* YTaCo4B4 [P4/mmm], neutral missing Co atom, 40-atom cell, from the pure elements: DFT-HSE06 (remark: doubtful: it includes the strain energy of another functional's geometry) defect formation enthalpy ΔHf 2.72 eV
* Pt7Ag5 [P2/m], neutral Ag on the Pt site (next to 5 Ag and 7 Pt), 24-atom cell, Pt-rich: PET-OMat-S (machine-learned potential) defect formation enthalpy ΔHf -0.15 eV
* Ag2MnGeS4 [I-4], neutral missing Mn atom, 32-atom cell, from the pure elements: DFT-PBEsol (remark: doubtful) defect formation enthalpy ΔHf 1.92 eV
* La2ZnO2 [I4/mmm], neutral missing O atom, 25-atom cell, from the pure elements: DFT-HSE06 (remark: doubtful: it includes the strain energy of another functional's geometry) defect formation enthalpy ΔHf 5.96 eV
* Ta3WTi2C6 [P-1], neutral missing Ta atom (site 1 of 2), 24-atom cell, from the pure elements: DFT-r2SCAN defect formation enthalpy ΔHf 5.04 eV
* YCu7O12 [Im-3], neutral O interstitial, 40-atom cell, from the pure elements: DFT-HSE06 (remark: doubtful: it includes the strain energy of another functional's geometry) defect formation enthalpy ΔHf 2.49 eV
* YNi3Zn2 [Cmmm], neutral Y interstitial, 36-atom cell, from the pure elements: DFT-r2SCAN defect formation enthalpy ΔHf 3.70 eV
* MnFe2CoNi8 [P4/mmm], neutral missing Ni atom (site 1 of 3), 48-atom cell, from the pure elements: SevenNet-l3i5 (machine-learned potential) defect formation enthalpy ΔHf 1.15 eV
* La3Y2ScTe6 [C2/m], neutral Sc on the Y site, 36-atom cell, from the pure elements: DFT-HSE06 (remark: doubtful: it includes the strain energy of another functional's geometry) defect formation enthalpy ΔHf 0.71 eV
* Zr4PdAu [P4/mmm], neutral Au on the Pd site, 24-atom cell, from the pure elements: N12 (remark: doubtful: it includes the strain energy of another functional's geometry) defect formation enthalpy ΔHf 0.30 eV
* Cd3Zn3TeS3Se2 [Cm], neutral Se interstitial, 36-atom cell, from the pure elements: MACE-MPA-0+D3(BJ) (machine-learned potential) defect formation enthalpy ΔHf 1.47 eV
* HfV3Al2C2 [P3m1], neutral missing C atom (next to 3 Hf and 3 V), 32-atom cell, from the pure elements: PET-OMAD-S (machine-learned potential) defect formation enthalpy ΔHf 2.63 eV
* ScHfZr6 [Amm2], neutral Sc vacancy, 32-atom cell, from the pure elements: MACE-MPA-0 (machine-learned potential) defect formation enthalpy ΔHf 2.45 eV
* Ba5LaO6 [C2/m], neutral missing Ba atom (site 1 of 3), 36-atom cell, from the pure elements: MACE-MPA-0 (machine-learned potential) defect formation enthalpy ΔHf 0.77 eV
* ScGa3Al2N6 [P-4m2], neutral O interstitial, 48-atom cell, from the pure elements: MACE-MPA-0 (machine-learned potential) defect formation enthalpy ΔHf -0.42 eV
* Mg4GaSn3 [P4/mmm], neutral Sn interstitial, 32-atom cell, from the pure elements: DFT-r2SCAN defect formation enthalpy ΔHf 0.84 eV